Computed values

Sc2 Zr1 (20-1) (C2/m, no. 12), slab: large | r²SCAN | oxygen adsorption energy calculated with the r²SCAN functional: -3.99 eV